When an O atom (neighbours Ga at 1.85 Å (which has 4 O), Ga at 1.87 Å (4 O), Ga at 1.91 Å (5 O); 2.41 Å from the defect) at an O vacancy (charge +2; the missing O was bonded to 1 In and 3 Ga; nearest metals Ga at 2.1 Å, Ga at 2.2 Å, Ga at 2.3 Å, In at 2.5 Å and Ga at 3.1 Å) in amorphous In-Ga-Zn-O (In:Ga:Zn = 1:4:1) (smeared by 1 eV, energy axis anchored to the peak position measured for ZnO) is calculated with LAK with a full core hole on r²SCAN geometries (remark: such values missed their lab check; a learned potential made the glass; includes a lasting rearrangement of the glass), the onset of the O K-edge absorption (where the cross-section reaches 0.25 Mb) is 532.80 eV, the centroid of the O K-edge absorption (over 528 to 548 eV) is 538.89 eV, the peak energy of the O K-edge absorption (1st of 2 peaks) is 534.9 eV and the peak energy of the O K-edge absorption (2nd of 2 peaks) is 538.1 eV.
When an O atom (neighbours Zn at 1.84 Å (which has 4 O), Zn at 1.90 Å (4 O), In at 2.09 Å (5 O)) in amorphous In-Zn oxide (In:Zn = 1:1) (defect-free, quenched sample 5, 1 eV broadening, energy scale calibrated to ZnO's measured peak) is calculated with r²SCAN with a full core hole (remark: such values missed their lab check; a learned potential made the glass), the onset of the O K-edge absorption (where the cross-section reaches 0.25 Mb) is 531.33 eV, the centroid of the O K-edge absorption (over 528 to 548 eV) is 538.49 eV, the peak energy of the O K-edge absorption (1st of 4 peaks) is 533.8 eV, the peak energy of the O K-edge absorption (2nd of 4 peaks) is 537.3 eV, the peak energy of the O K-edge absorption (3rd of 4 peaks) is 541.2 eV and the peak energy of the O K-edge absorption (4th of 4 peaks) is 546.3 eV.
When an O atom (neighbours Zn at 1.94 Å (which has 4 O), Ga at 1.99 Å (5 O), Zn at 2.16 Å (5 O), In at 2.27 Å (6 O)) in amorphous In-Ga-Zn oxide (In:Ga:Zn = 2:1:3) (defect-free, quenched sample 6, 1 eV broadening, energy scale calibrated to ZnO's measured peak) is calculated with r²SCAN with half a core hole (remark: such values missed their lab check; a learned potential made the glass), the onset of the O K-edge absorption (where the cross-section reaches 0.25 Mb) is 531.91 eV, the centroid of the O K-edge absorption (over 528 to 548 eV) is 538.69 eV, the peak energy of the O K-edge absorption (1st of 2 peaks) is 534.0 eV and the peak energy of the O K-edge absorption (2nd of 2 peaks) is 538.6 eV.
We ran r²SCAN with a full core hole on an O atom (neighbours Zn at 1.95 Å (which has 4 O), Zn at 2.00 Å (4 O), Zn at 2.03 Å (5 O), In at 2.10 Å (5 O)) in amorphous In-Ga-Zn oxide (In:Ga:Zn = 2:1:2) (defect-free, quenched sample 5, 1 eV broadening, energy scale calibrated to ZnO's measured peak) (remark: such values missed their lab check; a learned potential made the glass) and found that its onset of the O K-edge absorption (where the cross-section reaches 0.25 Mb) is 532.06 eV, its centroid of the O K-edge absorption (over 528 to 548 eV) is 538.66 eV, its peak energy of the O K-edge absorption (1st of 2 peaks) is 534.5 eV and its peak energy of the O K-edge absorption (2nd of 2 peaks) is 539.6 eV.
When the mean spectrum of 8 random O atoms in amorphous In-Ga oxide (In:Ga = 1:1) (defect-free, quenched sample 8, 1 eV broadening, energy scale calibrated to ZnO's measured peak) is calculated with r²SCAN with half a core hole (remark: such values missed their lab check; a learned potential made the glass), the onset of the O K-edge absorption (where the cross-section reaches 0.25 Mb) is 532.31 eV, the centroid of the O K-edge absorption (over 528 to 548 eV) is 538.98 eV, the peak energy of the O K-edge absorption (1st of 2 peaks) is 534.8 eV and the peak energy of the O K-edge absorption (2nd of 2 peaks) is 538.1 eV.
We ran LAK with a full core hole on r²SCAN geometries on an O atom (neighbours Zn at 2.09 Å (which has 4 O), In at 2.11 Å (5 O), In at 2.19 Å (6 O), In at 2.22 Å (5 O); 2.65 Å from the defect) at an O vacancy (charge 0; the missing O was bonded to 2 In and 1 Ga; nearest metals Ga at 1.7 Å, In at 2.0 Å, In at 2.5 Å, Zn at 2.9 Å and In at 3.0 Å) in amorphous InGaZnO4 (cooled at 270 K/ps) (1 eV broadening, energy scale calibrated to ZnO's measured peak) (remark: such values missed their lab check; a learned potential made the glass) and found that its onset of the O K-edge absorption (where the cross-section reaches 0.25 Mb) is 531.17 eV, its centroid of the O K-edge absorption (over 528 to 548 eV) is 538.06 eV, its peak energy of the O K-edge absorption (1st of 4 peaks) is 532.1 eV, its peak energy of the O K-edge absorption (2nd of 4 peaks) is 533.6 eV, its peak energy of the O K-edge absorption (3rd of 4 peaks) is 535.5 eV and its peak energy of the O K-edge absorption (4th of 4 peaks) is 539.9 eV.
When the O atom (of those within 4 Å) whose 1s level changes most at an O vacancy (charge +2) in indium gallium oxide (amorphous, 1 In per 2 Ga) is calculated with r²SCAN with half a core hole (remark: such values missed their lab check; a learned potential made the glass; some sites include a lasting rearrangement of the glass), the onset of the O K-edge absorption (where the cross-section reaches 0.25 Mb, with 1 eV broadening, calibrated to ZnO's measured peak, mean over 37 sites) is 532.24 eV, the onset of the O K-edge absorption (where the cross-section reaches 0.25 Mb, with 1 eV broadening, calibrated to ZnO's measured peak, lowest of 37 sites) is 530.62 eV, the onset of the O K-edge absorption (where the cross-section reaches 0.25 Mb, with 1 eV broadening, calibrated to ZnO's measured peak, highest of 37 sites) is 533.34 eV, the scatter (1σ) of the onset of the O K-edge absorption (over 37 sites) is 0.61 eV, the onset of the O K-edge absorption (where the cross-section reaches 0.25 Mb, with 1 eV broadening, calibrated to ZnO's measured peak, mean over the 8 sites where it's bonded to 3 Ga) is 532.97 eV and the onset of the O K-edge absorption (where the cross-section reaches 0.25 Mb, with 1 eV broadening, calibrated to ZnO's measured peak, mean over the 5 sites where it's bonded to 2 In and 1 Ga) is 531.32 eV.
When an O atom (neighbours Ga at 1.88 Å (which has 4 O), Ga at 2.09 Å (5 O), In at 2.15 Å (5 O)) in amorphous In-Ga-Zn oxide (In:Ga:Zn = 3:1:1) (defect-free, quenched sample 6, 1 eV broadening, energy scale calibrated to ZnO's measured peak) is calculated with LAK with a full core hole on r²SCAN geometries (remark: such values missed their lab check; a learned potential made the glass), the onset of the O K-edge absorption (where the cross-section reaches 0.25 Mb) is 531.53 eV, the centroid of the O K-edge absorption (over 528 to 548 eV) is 538.36 eV, the peak energy of the O K-edge absorption (1st of 3 peaks) is 533.8 eV, the peak energy of the O K-edge absorption (2nd of 3 peaks) is 538.4 eV and the peak energy of the O K-edge absorption (3rd of 3 peaks) is 546.4 eV.
When an O atom (neighbours Ga at 1.88 Å (which has 4 O), Ga at 1.88 Å (4 O), Zn at 1.95 Å (4 O)) in gallium zinc oxide (amorphous, 1 Ga per 2 Zn) (defect-free, melt-quenched sample 5, broadened by 1 eV, energy scale aligned to the experimental peak of ZnO) is calculated with LAK with a full core hole on r²SCAN geometries (remark: such values missed their lab check; a learned potential made the glass), the onset of the O K-edge absorption (where the cross-section reaches 0.25 Mb) is 532.49 eV, the centroid of the O K-edge absorption (over 528 to 548 eV) is 538.74 eV, the peak energy of the O K-edge absorption (1st of 4 peaks) is 534.5 eV, the peak energy of the O K-edge absorption (2nd of 4 peaks) is 537.3 eV, the peak energy of the O K-edge absorption (3rd of 4 peaks) is 538.8 eV and the peak energy of the O K-edge absorption (4th of 4 peaks) is 542.2 eV.
We ran r²SCAN with a full core hole on an O atom (neighbours Ga at 1.86 Å (which has 5 O), Ga at 1.87 Å (6 O), In at 2.15 Å (6 O)) in indium gallium oxide (amorphous, 2 In per 1 Ga) (defect-free, melt-quenched sample 4, broadened by 1 eV, energy scale aligned to the experimental peak of ZnO) (remark: such values missed their lab check; a learned potential made the glass) and found that its onset of the O K-edge absorption (where the cross-section reaches 0.25 Mb) is 532.06 eV, its centroid of the O K-edge absorption (over 528 to 548 eV) is 539.10 eV, its peak energy of the O K-edge absorption (1st of 2 peaks) is 533.7 eV and its peak energy of the O K-edge absorption (2nd of 2 peaks) is 541.4 eV.
When an O atom (neighbours Ga at 1.80 Å (which has 4 O), Ga at 1.86 Å (5 O)) in amorphous In-Ga-Zn-O (In:Ga:Zn = 2:3:1) (defect-free, melt-quenched sample 4, broadened by 1 eV, energy scale aligned to the experimental peak of ZnO) is calculated with LAK with a full core hole on r²SCAN geometries (remark: such values missed their lab check; a learned potential made the glass), the onset of the O K-edge absorption (where the cross-section reaches 0.25 Mb) is 531.77 eV, the centroid of the O K-edge absorption (over 528 to 548 eV) is 538.55 eV, the peak energy of the O K-edge absorption (1st of 4 peaks) is 533.3 eV, the peak energy of the O K-edge absorption (2nd of 4 peaks) is 536.4 eV, the peak energy of the O K-edge absorption (3rd of 4 peaks) is 541.0 eV and the peak energy of the O K-edge absorption (4th of 4 peaks) is 545.7 eV.
We ran LAK with a full core hole on r²SCAN geometries on an O atom (neighbours Ga at 1.84 Å (which has 4 O), Ga at 1.88 Å (4 O), Zn at 2.00 Å (5 O)) in amorphous In-Ga-Zn-O (In:Ga:Zn = 3:2:1) (defect-free, melt-quenched sample 8, broadened by 1 eV, energy scale aligned to the experimental peak of ZnO) (remark: such values missed their lab check; a learned potential made the glass) and found that its onset of the O K-edge absorption (where the cross-section reaches 0.25 Mb) is 532.60 eV, its centroid of the O K-edge absorption (over 528 to 548 eV) is 538.68 eV, its peak energy of the O K-edge absorption (1st of 3 peaks) is 534.5 eV, its peak energy of the O K-edge absorption (2nd of 3 peaks) is 537.6 eV and its peak energy of the O K-edge absorption (3rd of 3 peaks) is 542.6 eV.
When the mean spectrum of 8 random O atoms in indium zinc oxide (amorphous, 5 In per 1 Zn) (defect-free, melt-quenched sample 3, broadened by 1 eV, energy scale aligned to the experimental peak of ZnO) is calculated with r²SCAN with half a core hole (remark: such values missed their lab check; a learned potential made the glass), the onset of the O K-edge absorption (where the cross-section reaches 0.25 Mb) is 531.26 eV, the centroid of the O K-edge absorption (over 528 to 548 eV) is 538.33 eV, the peak energy of the O K-edge absorption (1st of 2 peaks) is 533.5 eV and the peak energy of the O K-edge absorption (2nd of 2 peaks) is 538.2 eV.
We ran r²SCAN with a full core hole on an O atom (neighbours Ga at 1.84 Å (which has 4 O), Ga at 1.87 Å (5 O), Zn at 2.08 Å (4 O), Zn at 2.17 Å (5 O); 2.47 Å from the defect) at an O vacancy (charge +2; the missing O was bonded to 3 Ga; nearest metals Ga at 2.4 Å, Ga at 2.5 Å, Ga at 2.6 Å, Ga at 2.8 Å and Zn at 3.0 Å) in gallium zinc oxide (amorphous, 2 Ga per 1 Zn) (smeared by 1 eV, energy axis anchored to the peak position measured for ZnO) (remark: such values missed their lab check; a learned potential made the glass; includes a lasting rearrangement of the glass) and found that its onset of the O K-edge absorption (where the cross-section reaches 0.25 Mb) is 533.07 eV, its centroid of the O K-edge absorption (over 528 to 548 eV) is 538.88 eV, its peak energy of the O K-edge absorption (1st of 2 peaks) is 535.1 eV and its peak energy of the O K-edge absorption (2nd of 2 peaks) is 537.3 eV.
When an O atom (neighbours Ga at 1.81 Å (which has 4 O), Ga at 1.85 Å (4 O), Zn at 1.99 Å (4 O)) in amorphous Ga-Zn oxide (Ga:Zn = 5:1) (defect-free, quenched sample 2, 1 eV broadening, energy scale calibrated to ZnO's measured peak) is calculated with r²SCAN with a full core hole (remark: such values missed their lab check; a learned potential made the glass), the onset of the O K-edge absorption (where the cross-section reaches 0.25 Mb) is 532.60 eV, the centroid of the O K-edge absorption (over 528 to 548 eV) is 538.78 eV, the peak energy of the O K-edge absorption (1st of 4 peaks) is 534.4 eV, the peak energy of the O K-edge absorption (2nd of 4 peaks) is 536.9 eV, the peak energy of the O K-edge absorption (3rd of 4 peaks) is 539.2 eV and the peak energy of the O K-edge absorption (4th of 4 peaks) is 542.8 eV.
We ran r²SCAN with a full core hole on an O atom (neighbours In at 2.11 Å (which has 5 O), In at 2.16 Å (5 O), In at 2.19 Å (6 O), Zn at 2.19 Å (5 O)) in amorphous In-Ga-Zn-O (In:Ga:Zn = 5:1:6) (defect-free, melt-quenched sample 5, broadened by 1 eV, energy scale aligned to the experimental peak of ZnO) (remark: such values missed their lab check; a learned potential made the glass) and found that its onset of the O K-edge absorption (where the cross-section reaches 0.25 Mb) is 531.81 eV, its centroid of the O K-edge absorption (over 528 to 548 eV) is 538.23 eV, its peak energy of the O K-edge absorption (1st of 2 peaks) is 533.8 eV and its peak energy of the O K-edge absorption (2nd of 2 peaks) is 537.6 eV.
When the O atom (of those within 4 Å) whose 1s level changes most at an O vacancy (charge 0) in amorphous In-Ga-Zn oxide (In:Ga:Zn = 1:3:2) is calculated with r²SCAN with a full core hole (remark: such values missed their lab check; a learned potential made the glass; some sites include a lasting rearrangement of the glass), the onset of the O K-edge absorption (where the cross-section reaches 0.25 Mb, with 1 eV broadening, calibrated to ZnO's measured peak, mean over 32 sites) is 532.27 eV, the onset of the O K-edge absorption (where the cross-section reaches 0.25 Mb, with 1 eV broadening, calibrated to ZnO's measured peak, lowest of 32 sites) is 531.50 eV, the onset of the O K-edge absorption (where the cross-section reaches 0.25 Mb, with 1 eV broadening, calibrated to ZnO's measured peak, highest of 32 sites) is 532.98 eV, the scatter (1σ) of the onset of the O K-edge absorption (over 32 sites) is 0.37 eV, the onset of the O K-edge absorption (where the cross-section reaches 0.25 Mb, with 1 eV broadening, calibrated to ZnO's measured peak, mean over the 10 sites where it's bonded to 2 Ga and 1 Zn) is 532.37 eV and the onset of the O K-edge absorption (where the cross-section reaches 0.25 Mb, with 1 eV broadening, calibrated to ZnO's measured peak, mean over the 5 sites where it's bonded to 1 Ga and 3 Zn) is 532.12 eV.
When the O atom (of those within 4 Å) whose 1s level changes most at an O vacancy (charge +2) in amorphous In-Ga-Zn-O (In:Ga:Zn = 1:2:1) is calculated with r²SCAN with a full core hole (remark: such values missed their lab check; a learned potential made the glass; some sites aren't minima in HSE06; some sites include a lasting rearrangement of the glass), the onset of the O K-edge absorption (where the cross-section reaches 0.25 Mb, with 1 eV broadening, calibrated to ZnO's measured peak, mean over 34 sites) is 532.09 eV, the onset of the O K-edge absorption (where the cross-section reaches 0.25 Mb, with 1 eV broadening, calibrated to ZnO's measured peak, lowest of 34 sites) is 530.47 eV, the onset of the O K-edge absorption (where the cross-section reaches 0.25 Mb, with 1 eV broadening, calibrated to ZnO's measured peak, highest of 34 sites) is 533.23 eV, the scatter (1σ) of the onset of the O K-edge absorption (over 34 sites) is 0.52 eV, the onset of the O K-edge absorption (where the cross-section reaches 0.25 Mb, with 1 eV broadening, calibrated to ZnO's measured peak, mean over the 6 sites where it's bonded to 2 Ga and 1 Zn) is 532.46 eV and the onset of the O K-edge absorption (where the cross-section reaches 0.25 Mb, with 1 eV broadening, calibrated to ZnO's measured peak, mean over the 3 sites where it's bonded to 2 Ga and 2 Zn) is 532.45 eV.
When the mean spectrum of 8 random O atoms in amorphous In-Zn oxide (In:Zn = 1:3) (defect-free, quenched sample 7, 1 eV broadening, energy scale calibrated to ZnO's measured peak) is calculated with LAK with a full core hole on r²SCAN geometries (remark: such values missed their lab check; a learned potential made the glass), the onset of the O K-edge absorption (where the cross-section reaches 0.25 Mb) is 531.78 eV, the centroid of the O K-edge absorption (over 528 to 548 eV) is 538.45 eV and the peak energy of the O K-edge absorption (the only peak) is 534.5 eV.
We ran r²SCAN with a full core hole on an O atom (neighbours Zn at 2.07 Å (which has 4 O), In at 2.12 Å (5 O), In at 2.14 Å (6 O), In at 2.15 Å (5 O)) in amorphous In-Zn oxide (In:Zn = 2:1) (defect-free, quenched sample 4, 1 eV broadening, energy scale calibrated to ZnO's measured peak) (remark: such values missed their lab check; a learned potential made the glass) and found that its onset of the O K-edge absorption (where the cross-section reaches 0.25 Mb) is 531.62 eV, its centroid of the O K-edge absorption (over 528 to 548 eV) is 538.37 eV, its peak energy of the O K-edge absorption (1st of 2 peaks) is 532.9 eV and its peak energy of the O K-edge absorption (2nd of 2 peaks) is 538.0 eV.
We ran r²SCAN with half a core hole on an O atom (neighbours Ga at 1.81 Å (which has 4 O), Zn at 1.86 Å (4 O), Zn at 1.93 Å (4 O)) in amorphous In-Ga-Zn oxide (In:Ga:Zn = 1:1:4) (defect-free, quenched sample 6, 1 eV broadening, energy scale calibrated to ZnO's measured peak) (remark: such values missed their lab check; a learned potential made the glass) and found that its onset of the O K-edge absorption (where the cross-section reaches 0.25 Mb) is 532.40 eV, its centroid of the O K-edge absorption (over 528 to 548 eV) is 539.16 eV, its peak energy of the O K-edge absorption (1st of 3 peaks) is 536.5 eV, its peak energy of the O K-edge absorption (2nd of 3 peaks) is 540.6 eV and its peak energy of the O K-edge absorption (3rd of 3 peaks) is 542.4 eV.
We ran LAK with a full core hole on r²SCAN geometries on an O atom (neighbours Zn at 1.98 Å (which has 4 O), Zn at 1.99 Å (4 O), Zn at 2.02 Å (4 O), In at 2.15 Å (5 O)) in indium zinc oxide (amorphous, 1 In per 2 Zn) (defect-free, melt-quenched sample 4, broadened by 1 eV, energy scale aligned to the experimental peak of ZnO) (remark: such values missed their lab check; a learned potential made the glass) and found that its onset of the O K-edge absorption (where the cross-section reaches 0.25 Mb) is 531.83 eV, its centroid of the O K-edge absorption (over 528 to 548 eV) is 538.06 eV and its peak energy of the O K-edge absorption (the only peak) is 535.6 eV.
We ran r²SCAN with a full core hole on an O atom (neighbours Zn at 1.92 Å (which has 4 O), Zn at 1.94 Å (4 O), Zn at 1.96 Å (4 O), Zn at 2.02 Å (4 O)) in amorphous In-Zn oxide (In:Zn = 1:5) (defect-free, quenched sample 2, 1 eV broadening, energy scale calibrated to ZnO's measured peak) (remark: such values missed their lab check; a learned potential made the glass) and found that its onset of the O K-edge absorption (where the cross-section reaches 0.25 Mb) is 532.25 eV, its centroid of the O K-edge absorption (over 528 to 548 eV) is 538.55 eV, its peak energy of the O K-edge absorption (1st of 2 peaks) is 534.6 eV and its peak energy of the O K-edge absorption (2nd of 2 peaks) is 537.0 eV.
When an O atom (neighbours Zn at 1.91 Å (which has 4 O), Zn at 1.94 Å (4 O), In at 2.01 Å (5 O); 3.25 Å from the defect) at an O vacancy (charge +2; the missing O was bonded to 1 In, 1 Ga and 1 Zn; nearest metals Zn at 2.2 Å, In at 2.2 Å, Ga at 2.3 Å, Zn at 3.3 Å and In at 3.4 Å) in amorphous In-Ga-Zn-O (In:Ga:Zn = 4:2:3) (smeared by 1 eV, energy axis anchored to the peak position measured for ZnO) is calculated with r²SCAN with a full core hole (remark: such values missed their lab check; a learned potential made the glass), the onset of the O K-edge absorption (where the cross-section reaches 0.25 Mb) is 531.02 eV, the centroid of the O K-edge absorption (over 528 to 548 eV) is 538.34 eV, the peak energy of the O K-edge absorption (1st of 3 peaks) is 534.2 eV, the peak energy of the O K-edge absorption (2nd of 3 peaks) is 537.1 eV and the peak energy of the O K-edge absorption (3rd of 3 peaks) is 539.7 eV.